Crystal	Space group	System	Functional	Remark	Result
Na2S3Si	No. 36	-	PBEsol	doubtful	electron band mass 0.78 mₑ
LuPt2Si2	No. 139	-	HSE06	-	calculated VBM–CBM gap 0.00 eV
In5PSb4	R3m	-	MACE-MPA-0 (machine-learned potential)	-	mean atomic volume 34.0 Å^3/atom
Li7O6Ta	No. 146	-	HSE06+BSE	-	E_b^exc of the direct-exciton ground state 1.913 eV; first bright exciton energy E_X 4.719 eV; n at 589 nm including e–h interaction 1.953
Mg2SSe2Te3Zn4	No. 6	-	r²SCAN+D4	doubtful: it includes the strain energy of another functional's geometry	Zn6SSe2Te3–Mg6SSe2Te3 mixing energy (Pm endmembers as reference) 18.50 meV/atom
Br5FrK4	No. 71	+1.2% [010] uniaxial strain	HSE06	-	calculated smallest direct gap 5.272 eV
Nb2O5	C2/m	-	r2SCAN	doubtful	c-axis length 5.486 Å
Al2GaInO6	No. 148	-1% [0001] uniaxial strain	HISS	-	calculated VBM–CBM gap 6.18 eV